DFT results

At the DFT-r2SCAN level, Pt2PdCaO6 (Cmmm) shows a hole mass (along c) of 0.60 m_e, a hole mass (along b) of 9.1 m_e and a hole mass (along a) of 16 m_e.

At the DFT-r2SCAN level, Gd2O2Te (I4/mmm) shows a hole mass (in the ab plane) of 0.35 m_e and a hole mass (along c) of 4.3 m_e.

According to r2SCAN+rVV10, HfAg2Rb2Se4 (C222) has a hole mass (along a) of 0.65 m_e, a hole mass (along c) of 0.71 m_e and a hole mass (along b) of 2.3 m_e.

According to DFT-r2SCAN, Sn2PdAgF11 (C2/m) has a hole mass (along b) of 1.9 m_e and a hole mass (at 10° from the normal to the bc plane) of 18 m_e.

At the r2SCAN+U level, LaCr2CmO6 (Pmc2_1) shows a hole mass (along a) of 5.0 m_e, a hole mass (along b) of 5.1 m_e and a hole mass (along c) of 5.4 m_e.

At the DFT-r2SCAN level, UAlNaO5 (C2/c) shows a hole mass (at 16° from c) of 2.7 m_e, a hole mass (along b) of 4.0 m_e and a hole mass (at 16° from the normal to the bc plane) of 7.1 m_e.

At the r2SCAN+U level, SnVF4 (C2/c) shows a hole mass (at 10° from the normal to the ab plane) of 9.7 m_e and a hole mass (at 10° from a) of 44 m_e.

According to DFT-r2SCAN, ZrCaO3 (Pbam) has a hole mass (along b) of 2.1 m_e, a hole mass (along a) of 2.3 m_e and a hole mass (along c) of 4.5 m_e.

According to DFT-r2SCAN, ordered Hf0.5Ti0.5O2 (P1) has a hole mass (at 30° from b) of 3.2 m_e, a hole mass (at 30° from a) of 3.5 m_e and a hole mass (at 3° from the normal to the ab plane) of 16 m_e.

At the r2SCAN+rVV10 level, PuHBr4 (P-1) shows a hole mass (at 7° from b) of 48 m_e.

At the r2SCAN+rVV10 level, C14H12N2O3S (P-1) shows a hole mass (at 3° from a) of 2.0 m_e and a hole mass (at 13° from c) of 3.9 m_e.

At the DFT-r2SCAN level, HgCdZnF6 (P-31c) shows a hole mass (in the ab plane) of 6.9 m_e and a hole mass (along c) of 17 m_e.